Computed values

4H-SiC in P6₃mc, interstitial H, 4H polytype, charge 0, spin 1/2, about C3v symmetry, nucleus: C with 4 Si at 1.88 to 1.89 Å, 3.83 Å from the atom with the most spin, mean of 3 alike | HSE06 (remark: this charge is never the stable one) | isotropic ¹³C hyperfine coupling a: 16.2 MHz | axial ¹³C hyperfine coupling b (A∥ = a + 2b): 1.82 MHz | net spin on the atom (in its Voronoi cell): 0.018 electrons | net s spin on the atom (in its PAW sphere): 0.003 electrons | net p spin on the atom (in its PAW sphere): 0.010 electrons